{"compound": "a-SiO2 with a surface OH coverage of 4.1 per nm²", "system": "reaction Ru(tmm)(CO)3 → Ru(tmm)(CO)2* + CO (Ru(tmm)(CO)3 = tricarbonyl(trimethylenemethane)ruthenium) at a full inhibitor layer of CF3COOH (bound by CF3COOH + OH* → C2O2F3* + H2O; 3.4 per nm²), simulation cell cross-section 1.45 nm²", "method": "optB88-vdW//r2SCAN+rVV10", "remark": "not checked against measurements; an unconfirmed saddle; one patch of a glass that a learned potential made; the slab has a lower form", "ETS relative to the separated reactants [eV]": 1.37, "Ea from the adsorbed state [eV]": 2.14, "shift of the transition-state energy by the inhibitor, inhibited less uninhibited surface, each at its best site [eV]": 0.66}